DFT results

Calculations on the (100) surface of Sc2Nb (C2/m) (ending in ScNb over Sc) with r²SCAN yield a displacement of surface niobium atoms away from the middle of the slab of -0.19 Å and a displacement of surface scandium atoms away from the middle of the slab of -0.08 Å. With r²SCAN, we obtain for rock-salt ZrC (100) (top layer ZrC, then ZrC) a displacement of surface zirconium atoms away from the middle of the slab of -0.09 Å and a displacement of surface carbon atoms away from the middle of the slab of -0.02 Å. With r²SCAN, we obtain for Sm₃Tl₅ (110) (Cmcm, #63) (top layer Tl, then Sm) a displacement of surface thallium atoms away from the middle of the slab of -0.17 Å. Calculations on LaMnSbO₆ (112̄0) (P312, #149) (top layer O, then O and O) with r2SCAN+U yield a displacement of surface oxygen atoms away from the middle of the slab of -0.06 Å.